{"compound": "HfO2 on Si(001) with an interfacial SiO2 layer", "system": "Si atom (bonded to 1 H at 1.62 Å and 3 Si at 2.34 to 2.37 Å; bonded to the added H; 1.9 Å into the Si from the Si/SiO2 interface at the channel's upper face) at interstitial H (charge +1; 0.9 Å into the Si from the Si/SiO2 interface at the channel's upper face) in a stack", "method": "hybrid DFT (HSE06)", "remark": "one small model of the interface", "q_Si (IAO, ground state) [e]": 0.12}
{"compound": "nitrided SiO2 on Si(001)", "system": "Si atom (bonded to 1 F at 1.58 Å and 3 O at 1.61 Å; bonded to the added F; 5.7 Å into the amorphous SiO2 from the interface) at a Si dangling bond (backed by three O) with added F (charge 0; 5.6 Å into the amorphous SiO2 from the interface) in a stack", "method": "hybrid DFT (HSE06)", "remark": "one small model of the interface", "q_Si (IAO, ground state) [e]": 1.89}
{"compound": "SiO2/4H-SiC stack with (0001) and (000-1) interfaces", "system": "Si atom (bonded to 3 C at 1.88 to 1.89 Å and 1 Si at 2.15 Å; bonded to the added Si; 5.7 Å into the 4H-SiC from the interface at the Si face (0001) of 4H-SiC) at Si on C's site (charge 0; 6.4 Å into the 4H-SiC from the interface at the Si face (0001) of 4H-SiC) in a stack", "method": "hybrid DFT (HSE06)", "remark": "one small model of the interface", "q_Si (IAO, ground state) [e]": 0.81}